{"formula": "scandium ruthenium germanide (Sc4Ru7Ge6)", "sg": "Im-3m", "case": "Si replacing Ge, 1 in 12", "xc": "LDA", "remark": "doubtful: it includes the strain energy of another functional's geometry", "substitution energy [eV]": -0.4}
{"formula": "LaTeSe2O", "sg": "P4/nmm", "case": "(101) surface plane, 7.9 Å film", "xc": "HSE06", "ionization potential [eV]": 4.5}
{"formula": "chromium palladium arsenide (CrPdAs)", "sg": "Pnma", "case": "(001) surface plane, 7.5 Å film", "xc": "MACE-MPA-0 (machine-learned potential)", "surface energy [J/m2]": 0.9}
{"formula": "potassium lithium hafnium selenide (K2Li2HfSe4)", "sg": "C2/m", "case": "neutral Li-site vacancy, 27-atom cell, from the pure elements", "xc": "r2SCAN", "formation energy [eV]": 3.1}
{"formula": "potassium sodium silver iodide (KNaAg2I4)", "sg": "I222", "xc": "r2SCAN", "onset of strong absorption (10 per μm) [eV]": 3.393, "reflectance at 589 nm [%]": 12.92, "refractive index at 589 nm": 2.122, "extinction coefficient at 589 nm": 0.000, "refractive index at 193 nm": 2.076, "extinction coefficient at 193 nm": 1.088}
{"formula": "orthorhombic bismuth metasilicate", "sg": "Cmc21", "xc": "r2SCAN", "volume [Å³/atom]": 14}
{"formula": "WO2", "sg": "Fm-3m", "case": "Sc substituting for W, 1 in 8", "xc": "HSE06", "density of states within about 0.4 eV of the Fermi level [states/eV per atom]": 0.659}
{"formula": "Ag3GeS4", "sg": "Pmn21", "xc": "PET-MAD-S 1.6 (machine-learned potential)", "volume [Å³/atom]": 22}
{"formula": "BiInS3", "sg": "Pnma", "case": "(001) surface, 6.5 Å film", "xc": "r2SCAN", "surface energy [J/m2]": 0.1}
{"formula": "platinum nickel silicide (Pt2NiSi4)", "sg": "R-3m", "case": "neutral Si-site vacancy (9-fold site), 28-atom cell, from the pure elements", "xc": "PET-OMAD-S (machine-learned potential)", "formation energy [eV]": 2.0}
{"formula": "SrPS3", "sg": "P21/c", "xc": "r2SCAN", "theoretical widest gap near the Fermi level [eV]": 3.554, "theoretical gap between filled and empty levels [eV]": 3.554}
{"formula": "YWN3", "sg": "Ama2", "xc": "MACE-MPA-0 (machine-learned potential)", "volume [Å³/atom]": 15}
{"formula": "Hf4ZrSTe9", "case": "neutral Te vacancy (site 7 of 9) in a sheet, 30-atom cell", "xc": "rev-vdW-DF2", "remark": "doubtful", "work function [eV]": 4.7}
{"formula": "Sn2Si5C4Ge3", "sg": "P1", "case": "neutral C vacancy (site 4 of 4), 28-atom cell", "xc": "LDA", "density of states within about 0.4 eV of the Fermi level [states/eV per atom]": 0.216}
{"formula": "Ta2W5", "sg": "R-3m", "xc": "r2SCAN", "theoretical band gap [eV]": 0.0}
{"formula": "intermetallic CaGa4", "sg": "I4/mmm", "case": "(100) surface plane, 13.0 Å film", "xc": "PBEsol+D3(BJ)", "work function [eV]": 3.9}
{"formula": "TaV4S8", "sg": "C2/m", "xc": "PET-OMat-S (machine-learned potential)", "remark": "doubtful: it relaxed to a cell whose proportions differ from the given one's by over 8%", "formation energy [eV/atom]": -1.0}
{"formula": "intermetallic SrCa2Zn2", "case": "film, in (100) orientation,, about 9 Å thick (on the ordered crystal's own axes)", "xc": "HSE06", "theoretical band gap [eV]": 0.0}
{"formula": "potassium vanadium selenide (KVSe2)", "sg": "P63/mmc", "case": "(11-20) surface plane, 8.7 Å film", "xc": "WC", "remark": "doubtful: it includes the strain energy of another functional's geometry", "surface energy [J/m2]": 0.6}
{"formula": "gold cobalt oxide (AuCoO2)", "sg": "P63/mmc", "xc": "RS-DDH", "theoretical widest gap near the Fermi level [eV]": 1.086, "theoretical gap between filled and empty levels [eV]": 1.086}
{"formula": "magnesium scandium manganese silicide (Mg3Sc5MnSi6)", "sg": "C2/m", "case": "far pair", "xc": "LDA", "density of states within about 0.4 eV of the Fermi level [states/eV per atom]": 0.447, "spin polarisation near the Fermi level [%]": 5.65, "net spin moment of the cell [μB]": 7.052, "largest spin moment on one atom [μB]": 3.872}
{"formula": "lanthanum zinc nickel germanide (LaZnNiGe2)", "sg": "I-4m2", "case": "(100) surface plane, 8.3 Å film", "xc": "vdW-DF2", "density of states within about 0.2 eV of the Fermi level [states/eV per atom]": 0.594}
{"formula": "intermetallic Cr8Ru5", "sg": "R-3m", "case": "(10-11) surface plane, 3.9 Å film", "xc": "mBEEF", "remark": "doubtful: it includes the strain energy of another functional's geometry", "surface energy [J/m2]": 2.9}
{"formula": "intermetallic Co2Pd2Ni5", "sg": "C2/m", "case": "(100) surface plane, 5.1 Å film", "xc": "HSE06", "magnetic moment [μB/atom]": 1.0}